DFT results

Sn2GeSi5 (Cmm2), Sb substituting for Si (site 3 of 3), 1 in 20
functional: PBE
remark: doubtful: it includes the strain energy of another functional's geometry
substitution energy: 0.67 eV

TiSiC2 (No. 186), P substitutional on C (PC) (next to 1 Si and 3 Ti), 1 in 16
functional: PBEsol
remark: doubtful: the moment doesn't fit the electron count, so bands are partly filled on this k-mesh
total magnetization of the cell: 0.874 μB
largest on-site spin moment: 0.211 μB